First-principles data

zinc telluride, Li_{i}
functional: r²SCAN+rVV10
remark: the guest may have taken a host atom's site; this charge state isn't settled
Bader charge of the Li atom in charge state -1: 0.86 e

cubic InAl3P4 in No. 215, Li_{i}, chemically ordered alloy
functional: r2SCAN
Bader charge of the Li atom in charge state +1: 0.86 e

monoclinic Al7BN8 in No. 8, Li_{B}, chemically ordered alloy
functional: r2SCAN
Bader charge of the Li atom in charge state +4: 0.88 e
Bader charge of the Li atom in charge state -2: 0.88 e

2H-MoTe2 in P63/mmc, Li on Mo's site
functional: r²SCAN+rVV10
Bader charge of the Li atom in charge state 0: 0.86 e
Bader charge of the Li atom in charge state -3: 0.87 e